Simulation summary

| formula | symmetry | system | theory | remark | result | measured |
|---|---|---|---|---|---|---|
| CoFePd | No. 107 | (1 1 0) facet, thickness t = 7.8 Å | DFT (PBEsol) | - | surface energy per unit area 2.2 J/m2 | - |
| BiSbTe3 | - | neutral Bi-site vacancy (V_Bi) in a sheet, vs. pure elements, 20 atoms/cell | DFT-LDA | doubtful: it includes the strain energy of another functional's geometry | E_f 2.2 eV | - |
| Al5Ga7C3 | P1 | - | DFT (PBE) | - | formation energy per atom 0.3 eV/atom | - |
| GeSi7 | P-43m | neutral Si-on-Ge antisite, 32-atom cell, Ge-rich | SevenNet-0 (machine-learned potential) | - | E_f 0.0 eV | - |
| Cd2Hg3Se2Te3 | No. 8 | (0 1 0) facet, thickness t = 9.2 Å | DFT (r2SCAN) | - | calculated lowest direct band-gap energy E_dir 1.178 eV | - |
| Si2CGe | P-4m2 | neutral Si-on-C antisite, 32-atom cell | PBE+D3(BJ) | - | near-Fermi-level density of states (DOS, window half-width ≈ 0.4 eV) 0.173 states/eV per atom | - |
| rutile-type O2Si | - | (1 0 0) facet, thickness t = 16.9 Å | HSE06@PBE | - | CBM depth below vacuum 3.4 eV | O2Si (amorphous): electron affinity 0.9 eV (300 K, approximate) |
| InGaS2 | - | sheet | DFT (PBE) | - | CBM depth below vacuum 4.2 eV | - |
| Ca2F6Mg2O | No. 59 | - | SevenNet-0 (machine-learned potential) | - | atomic volume 13 Å^3/atom | - |
| Mo5W3 | No. 47 | neutral W-site vacancy (V_W) (next to 6 Mo and 2 W), tungsten-rich, 32 atoms/cell | DFT (r2SCAN) | doubtful: it includes the strain energy of another functional's geometry | E_f 3.5 eV | - |
| GeN2OSi | No. 8 | (0 1 0) facet, thickness t = 6.0 Å | PBE+D3 | - | VBM depth below vacuum 6.5 eV | - |
| S4TaW | No. 8 | neutral S-site vacancy (V_S) (site 1 of 4), 36-atom simulation cell | PBE+D3(BJ) | - | near-Fermi-level density of states (DOS, window half-width ≈ 0.4 eV) 0.430 states/eV per atom | - |